Q: What does G0W0@ωB97X-D3(BJ)//ωB97X-D3(BJ) give for gaseous Te(NH2)2 (name: diamidotellurium)?
A: The binding energy of occupied level 1 (counted from the highest, with levels of like energy grouped) is 8.1 eV.